Cd₃Cl₃Sb (Pm) / DFT (PBEsol) / conduction-band effective mass 0.17 m_0
C₄H₁₁NO₂ (P2₁/c), external pressure of 3 GPa / DFT (LDA) / conduction-band effective mass 1.24 m_0
C18H16N2O4 (P-1) / DFT (r2SCAN) (remark: doubtful) / conduction-band effective mass 3.13 m_0
C₉H₇As₃ (P1̄) / rVV10 (remark: doubtful) / conduction-band effective mass 1.26 m_0
β-cristobalite O₂Si (I4̄2d), biaxial ε_∥ = +2.4%, (100) plane / DFT (LDA) / conduction-band effective mass 0.70 m_0 [experiment: O2Si (amorphous): electron mass = 0.5 m_e (film, tunnelling effective mass, thermally grown thin oxide, Fowler-Nordheim tunnelling)]
Mo2S2SeTe, sheet, +2.4% biaxial strain in its plane / MGGAC / conduction-band effective mass 0.47 m_0
GeO₆SiSn (P1) / DFT (r2SCAN) / conduction-band effective mass 0.48 m_0
Br₅KNa₄ (Immm) / AM05 / conduction-band effective mass 0.34 m_0
post-perovskite MgGeO3 (Cmcm) / DFT (PBEsol) / conduction-band effective mass 0.28 m_0
HgMgSe₃TeZn₂ (Cm) / hybrid DFT (HSE06) / conduction-band effective mass 0.13 m_0
C₄H₈CuN₂O₄ (P2₁/c), external pressure of 6 GPa / rVV10 (remark: doubtful) / conduction-band effective mass 2.60 m_0
SF6 (Im-3m), at 6 GPa / vdW-DF / conduction-band effective mass 0.89 m_0
Ag₂GaGeO₆Y (C2), external pressure of 1.5 GPa / hybrid DFT (HSE06) / conduction-band effective mass 0.46 m_0
C₂₈H₃₀O₂S₂ (P1̄) / vdW-DF2 / conduction-band effective mass 1.87 m_0
AlBaGeH (P3m1) / DFT (PBEsol) / conduction-band effective mass 0.25 m_0
CsAgAu2Se2 (C2/m) / DFT (PBEsol) (remark: doubtful) / conduction-band effective mass 0.40 m_0